First-principles data

Q: What does r2SCAN + T-matrix and Boltzmann transport give for Li on Zn's site in ZnInGaO4 (R3m) (ordered model, charge -1, no free-carrier scattering, 1e20 defects/cm³, averaged over directions) (remark: this method missed its lab check on dopants that give free carriers; the defect's scattering is probably a little low; the real, disordered material conducts heat much less well)?
A: The phonon thermal conductivity at room temperature with defect-induced force-constant changes but no mass difference is 22.8 W/(m·K).

Task: estimate the DFT (r2SCAN) result for β-Ga2O3:Sb (C2/m) with [Sb] = 1.6×10²¹ cm⁻³ (4.17% of the Ga sites) (neutral impurity under periodic boundary conditions, site surrounded by 6 O, site-symmetry group m (C_s), cell held at the undoped r2SCAN lattice, without spin-orbit coupling) (remark: not checked against measurements; another form is close in energy, and other methods may prefer it; one dopant per cell can't show mixed charge states).
Answer: number of itinerant carriers in the host bands per dopant 0.00

Task: estimate the HSE06 on r2SCAN geometries result for an O atom (bonded to 2 In, 1 Ga and 1 Zn; 2.74 Å from the defect) at an O vacancy (charge 0; the missing O was bonded to 2 In and 1 Ga; nearest metals In at 1.5 Å, In at 1.6 Å, Ga at 2.9 Å, Ga at 3.1 Å and In at 3.4 Å) in amorphous oxide with a metal composition of In:Ga:Zn = 3:1:2 (remark: such values missed their lab check; a learned potential made the glass; it may ionize in a larger cell; includes a lasting rearrangement of the glass).
Answer: ¹⁷O quadrupole coupling C_Q (eQV_zz/h) 2.95 MHz

Q: What does rev-vdW-DF2 give for atomic Ru adsorbed on Ru(0001) precovered with 7.9 SiF per nm² (in-plane cell area 1.02 nm²) (remark: the layer has a lower arrangement that the search missed; the search may have missed a lower arrangement of the layer)?
A: The nearest-neighbor distance from adsorbate Ru to surface Ru is 2.38 angstrom.